DFT results

GGA-PBEsol predicts that a-W36Si24C40 (melt-and-quench method) (remark: some light atoms bonded to each other; a learned potential made the glass) has a typical Si–Si nearest-neighbor distance of 2.51 Å, a typical interatomic distance from silicon to the closest tungsten of 2.51 Å, a typical interatomic distance from silicon to the closest carbon of 1.93 Å, a typical W–W nearest-neighbor distance of 2.77 Å, a typical interatomic distance from tungsten to the closest carbon of 2.08 Å and a typical C–C nearest-neighbor distance of 2.45 Å.